When ZrSi3O8 (P3, #143) (+0.8% uniaxial strain along [0001]) is calculated with GLLB-SC, the calculated smallest valence-to-conduction band gap at the same k-point is 8.854 eV.
When wurtzite gallium phosphide is calculated with DFT (PBEsol), the E − EZB is 8.20 meV atom⁻¹.
When LiYTa (P63/mmc, #194) (on the lattice of LiScTa) is calculated with r2SCAN meta-GGA, the density of states N(E) averaged over approximately EF ± 0.2 eV is 1.007 states/eV per atom.
When NbWB4 (P-6m2) is calculated with DFT (PBEsol), the calculated energy band gap is 0.00 eV.
When HfSn3O8 (Cmmm, #65) (-1% biaxial strain in the (001) plane) is calculated with DFT (PBE), the low-frequency dielectric constant is 14.9.
When Pt4Pd3NiSi8 (Pm, #6) is calculated with r2SCAN meta-GGA, the calculated energy band gap is 0.00 eV.
We ran HSE06@PBE on Si2CO6 (C2, #5) (-1.2% uniaxial strain along [010]) and found that its calculated smallest valence-to-conduction band gap at the same k-point is 8.690 eV.
We ran DFT (PBE) on BaMgS2 (R-3m, #166) and found that its bulk modulus K is 53 GPa.
When RuIrO4 (Cmmm, #65) (-1.5% biaxial strain in the (100) plane) is calculated with DFT (PBEsol), the density of states N(E) averaged over approximately EF ± 0.2 eV is 0.463 states/eV per atom, the strain-induced change in total energy is 11.22 meV atom⁻¹ and the direction-averaged in-plane stress σip (positive for tension) is -11.46 GPa.
When ordered In0.5Al0.5P0.25Sb0.75 (Pmm2, #25) is calculated with HSE06 hybrid DFT, the calculated smallest valence-to-conduction band gap at the same k-point is 0.990 eV.
When hexagonal close-packed aluminum (+4.5% shear strain between [1-100] and [11-20]) is calculated with DFT-LDA, the shearing stress is 1.714 GPa.
When a two-dimensional structure of copper monotelluride is calculated with DFT (PBE), the density of states N(E) averaged over approximately EF ± 0.2 eV is 0.351 states/eV per atom.
When Hg2ZnTe3 (Imm2, #44) (+2% uniaxial strain along [010]) is calculated with Stillinger-Weber (force field), the strain-induced change in total energy is 1.763 meV atom⁻¹ and the uniaxial tensile stress (negative in compression) is 0.910 GPa.
When europium selenide (Fm-3m, #225) (on the lattice of EuS) is calculated with r2SCAN meta-GGA, the calculated energy band gap is 0.00 eV. Experimentally, unstrained EuSe (NaCl structure, Fm-3m) has a band gap of 1.8 eV (4f7 to 4f6(5d6s)1 gap).
We ran MACE-MPA-0+D3(BJ) (machine-learned potential) on ScHO2 (Cmc21) and found that its structural energy difference relative to the R-3m form is -44.52 meV atom⁻¹.
We ran DFT-LDA on NiSnCl6 (R3) and found that its maximum site-projected spin moment is 1.415 μB, its polycrystalline shear modulus in the Voigt-Reuss-Hill approximation is 14.19 GPa, its Hill Young's modulus EH is 35.87 GPa, its C11 is 60.47 GPa, its C12 is 21.54 GPa and its C13 is 10.59 GPa.